Simulation summary

Fe2O12S3 [R-3]
functional: r²SCAN+U
iron phonon band centre: 242 cm⁻¹
sulfur phonon band centre: 689 cm⁻¹
oxygen phonon band centre: 513 cm⁻¹

Ho3CuSnS7 [P63]
functional: r2SCAN meta-GGA
max. thickness-shear k²: 4.5 %
maximum e_31,f of a clamped film: 0.51 C m⁻²
max. energy harvesting FoM: 1.9 GPa

okayamalite (B2Ca2O7Si)
functional: r2SCAN meta-GGA
formation energy: -3.08 eV atom⁻¹

K3O3Sb [P2_13]
functional: r2SCAN meta-GGA
position of the strongest infrared absorption band: 613 cm⁻¹
highest infrared intensity among the vibrational modes: 934 km/mol
summed IR intensity ΣI_IR: 2272 km/mol
highest polar LO phonon frequency: 683 cm⁻¹

Cu2MgY2 [P4/mbm]
functional: r2SCAN meta-GGA
ω_p: 4.1 eV
square root of the mean-square Fermi velocity: 0.35 ×10⁶ m/s
Fermi-level density of states g(E_F) summed over spin: 1.12 per eV per atom
electron–phonon coupling constant λ: 0.72
transport EPC parameter: 0.67
energy below which phonons contribute 50% of the transport coupling constant λ_tr: 12 meV

CuK2N6O12Pb [Fmmm]
functional: r2SCAN meta-GGA
averaged K self-IFC: 13 N/m
averaged Pb self-IFC: 88 N/m
averaged Cu self-IFC: 140 N/m
averaged N self-IFC: 657 N/m
averaged O self-IFC: 352 N/m

C6N6NiPt [Fm-3m]
functional: r2SCAN meta-GGA
max. phonon frequency: 2328 cm⁻¹
⟨ω_ph⟩: 601 cm⁻¹
first-moment Debye temperature: 1153 K
largest phonon DOS gap: 1733 cm⁻¹
zero-point vibrational energy: 111.8 meV/atom
isochoric specific heat capacity (298 K): 0.587 J/g·K

B6BrCs3H12Se4 [P6_3mc]
functional: r2SCAN meta-GGA
square root of the c-axis mean-square displacement (MSD) of Se at 298 K: 0.147 angstrom
rms thermal displacement of Se atoms normal to the c axis at 298 K: 0.154 angstrom
square root of the c-axis mean-square displacement (MSD) of Br at 298 K: 0.165 angstrom
rms thermal displacement of Br atoms normal to the c axis at 298 K: 0.178 angstrom

Ba2MoN4Zn [Pmmn]
functional: r2SCAN meta-GGA
dimensionless Fröhlich coupling strength for electrons: 1.78
conduction-band polaron binding energy: 88 meV
electron polaron mass: 1.3 m₀
Fröhlich α (holes): 3.10
binding energy of the hole polaron: 157 meV
polaron mass for holes: 5.4 m₀

fluorite-type F2Ra
functional: r2SCAN meta-GGA
calculated minimum direct band gap with spin-orbit coupling: 6.67 eV

Ba2CaO6Re [P-1]
functional: PBEsol+U
remark: without LO-TO splitting
highest-frequency Γ mode without LO–TO splitting: 798 cm⁻¹

Ag2Te3Zr [C2/m]
functional: r²SCAN with spin–orbit coupling
remark: The undoped crystal's own electrons and holes change the coefficient by 10 μV/K or more up to 10¹⁹ per cm³ at 600 K and up to 10²⁰ at 900 K, and the second set's often at heavier doping and lower temperature too. Those values hang on the gap, and on giving electrons and holes the same relaxation time. r2SCAN usually makes a gap too narrow. HSE06 gives these bands a gap of 0.77 eV
intrinsic S at T = 300 K (DOS scattering model): 620 uV/K
intrinsic S at T = 600 K (DOS scattering model): 208 uV/K
intrinsic S at T = 900 K (DOS scattering model): 84 uV/K

La2NTeF [I-4m2], at 300 K
functional: r2SCAN meta-GGA
median v_g of heat-carrying phonons along the direction of lowest κ: 1.8 km s⁻¹
median phonon scattering time for heat-carrying modes in the direction of poorest heat conduction: 16 ps

Sr2SeO5 [I4mm]
functional: r2SCAN meta-GGA
nearest-neighbour bond length d(Se–O): 1.66 angstrom
nearest-neighbour bond length d(Sr–O): 2.58 angstrom

Ga2Te2S [Imm2]
functional: r²SCAN and r²SCAN+rVV10
remark: signs depend on the cell's orientation
electronic contribution to the Pockels coefficient r51: 4.01 pm/V
electronic contribution to the Pockels coefficient r13: 3.48 pm/V
electronic contribution to the Pockels coefficient r23: -3.37 pm/V
electronic contribution to the Pockels coefficient r42: -3.85 pm/V
electronic contribution to the Pockels coefficient r33: 1.68 pm/V

Cu2In2STe3 [C2]
functional: r²SCAN and r²SCAN+rVV10
high-frequency dielectric constant: 11.3
ε_ionic: 2.69
refractive index (RI): 3.37
double refraction: 0.171
sub-gap reflectivity R: 0.294
electronic polarizability α_e: 40.5 Å³ per formula unit